Computed values

r²SCAN run on Fe3Co2 (space group I4/mmm, tetragonal) finished: mass per unit volume = 8.24 g cm⁻³, decomposition energy ΔEd (compound minus competing phases) = 3 meV per atom, cohesive energy = 4.88 eV/atom, DOS at EF = 0.34 per eV per atom
r2SCAN+rVV10 run on PdGaS3 (space group Imm2) finished: mass per unit volume = 4.16 g cm⁻³, decomposition energy ΔEd (compound minus competing phases) = 61 meV per atom, cohesive energy = 3.89 eV/atom
r²SCAN run on Fe3Al2Ge (space group P6_3/mmc, hexagonal) finished: mass per unit volume = 6.22 g cm⁻³, decomposition energy ΔEd (compound minus competing phases) = 52 meV per atom, cohesive energy = 4.32 eV/atom, DOS at EF = 0.33 per eV per atom
r2SCAN+U run on Cs4BiCu6SbF22 (space group P1, triclinic) finished: mass per unit volume = 4.90 g cm⁻³, decomposition energy ΔEd (compound minus competing phases) = 27 meV per atom